Calculated properties

MACE-MPA-0 (machine-learned potential) run on ordered Mg₀.₂Zn₀.₈S₀.₆Te₀.₄ in R3m, rhombohedral finished: bulk modulus = 45 GPa
PBEsol+D3(BJ) run on CsInSe₂ in C2/c, monoclinic finished: energy of formation = -0.88 eV/atom
BLYP run on HfTa2NbC4 in P4/mmm finished: density of states within about 0.2 eV of the Fermi level = 0.316 states/eV per atom
evGW0@r2SCAN run on Li₂GeS₃ in Cc, monoclinic finished: computed band gap = 4.72 eV
PBEsol run on TaRhRu₂ in I-4m2, tetragonal, cell parameters taken from TaRhCu₂ finished: phonon-limited resistivity at 300 K = 12.5 μΩ cm
MS0 run on TaMoN₂ in P-6, hexagonal finished: volume = 11.1 Å³/atom
DD-PBE0 run on Cs4Pt2S2TeSe in Cm finished: computed band gap = 2.29 eV
PET-OMat-S+D3(BJ) (machine-learned potential) run on B₇N₅P₂ in I-4m2, tetragonal, P = 10 GPa finished: mean lattice thermal conductivity at 300 K = 201.0 W/(m K), lattice thermal conductivity across the c axis at 300 K = 252.2 W/(m K), mean lattice thermal conductivity at 300 K with a single isotope of each element = 231.3 W/(m K)